Sc5Sn3 on 4H-SiC(0001) | r²SCAN | interfacial energy per unit area (γ$_{int}$): 1.88 J m-2
CaSi on Si(111), with segregated Sn | r²SCAN | interfacial energy per unit area (γ$_{int}$): 0.56 J m-2
ScH$_{2}$/β-Ga$_{2}$O$_{3}$(001) | r²SCAN | interfacial energy per unit area (γ$_{int}$): -3.08 J m-2
Zr/4H-SiC(000$\bar{1}$) | r²SCAN | interfacial energy per unit area (γ$_{int}$): -0.03 J m-2
Eu on BeTe(110) | r²SCAN | interfacial energy per unit area (γ$_{int}$): -3.26 J m-2
Rh$_{2}$Ge/AlP(110) | r²SCAN | interfacial energy per unit area (γ$_{int}$): 0.44 J m-2
TiSi/Si(110), with Al segregated at the interface | r²SCAN | interfacial energy per unit area (γ$_{int}$): 1.28 J m-2
Ti3Ir on GaP(001) | r²SCAN | interfacial energy per unit area (γ$_{int}$): 0.00 J m-2
Rh$_{2}$Sn/AlGaAs$_{2}$(001) | r²SCAN | interfacial energy per unit area (γ$_{int}$): 0.46 J m-2
SrVO$_{3}$/AlN(0001) | r²SCAN | interfacial energy per unit area (γ$_{int}$): -2.86 J m-2
GdB$_{2}$/AlN(000$\bar{1}$) | r²SCAN | interfacial energy per unit area (γ$_{int}$): 1.60 J m-2
PdCu on α-Ga2O3(0001) | r²SCAN | interfacial energy per unit area (γ$_{int}$): 1.75 J m-2
TaPt$_{2}$/diamond(111) | r²SCAN | interfacial energy per unit area (γ$_{int}$): 3.50 J m-2
RhSn/ZnS(110) | r²SCAN | interfacial energy per unit area (γ$_{int}$): 1.29 J m-2
Ta$_{3}$Au/InGaP$_{2}$(110) | r²SCAN | interfacial energy per unit area (γ$_{int}$): 0.60 J m-2
Y$_{2}$Au/Si(110) | r²SCAN | interfacial energy per unit area (γ$_{int}$): -0.07 J m-2
ScRh/Ge(111) | r²SCAN | interfacial energy per unit area (γ$_{int}$): 0.49 J m-2
ZrAg/ZnO(10$\bar{1}$0) | r²SCAN | interfacial energy per unit area (γ$_{int}$): -3.61 J m-2
V$_{3}$Si/Si(110), with P segregated at the interface | r²SCAN | interfacial energy per unit area (γ$_{int}$): 0.53 J m-2
PdSi/CdSe(10$\bar{1}$0) | r²SCAN | interfacial energy per unit area (γ$_{int}$): 0.74 J m-2
Pd3B on GaAs(001) | r²SCAN | interfacial energy per unit area (γ$_{int}$): 0.58 J m-2
ZrGe$_{2}$/Si(001) | r²SCAN | interfacial energy per unit area (γ$_{int}$): 0.50 J m-2
ScIr$_{2}$/AlGaN$_{2}$(0001) | r²SCAN | interfacial energy per unit area (γ$_{int}$): 1.00 J m-2
BaSi/AlN(10$\bar{1}$0) | r²SCAN | interfacial energy per unit area (γ$_{int}$): 1.72 J m-2